compound, symmetry, method, result
MgPd7Te2, I4/mmm, r2SCAN, number of 4d electrons per palladium atom in filled states 9.4; occupied Pd 4d band centre relative to EF -2.90 eV; number of 5s electrons per tellurium atom in filled states 1.7; occupied Te 5s band centre relative to EF -12.69 eV; number of 5p electrons per tellurium atom in filled states 4.1; occupied Te 5p band centre relative to EF -4.77 eV
RbHg2RuBr8, P-1, r2SCAN+rVV10, m(Ru) 0.75 μB
CeHgBr6, P-31m, HSE06, calculated bandgap 2.33 eV
La6Rh3Pt, P21/m, r2SCAN, ΔHf -0.77 eV atom⁻¹
Zr2TiNi2Pd2As4, Pm, r2SCAN, density of states at the Fermi level 0.17 per eV per atom
Y2AgAu3, P4mm, r2SCAN, incompressibility 99 GPa
HfZrBi, Pnma, r2SCAN, volume 23.5 Å³/atom
LiScHfO4, Imma, r2SCAN, energy above the ground-state hull 80 meV per atom; E_coh 6.74 eV atom⁻¹; density 5.61 g cm⁻³; SOC-corrected formation energy -3.404 eV atom⁻¹